Computed values

- BFe₂Mn(301) slab [Pnma, No. 62]: DFT (PBEsol) specific surface energy 3.23 J/m2